Computed values

Calculations on CoO2H (#194) with PBE yield a G-modulus of 76 GPa and a Young's modulus E of 204 GPa.

Calculations on MgZr2N2Cl4 (#164) with r2SCAN+rVV10 yield an enthalpy of formation of -2.20 eV per atom.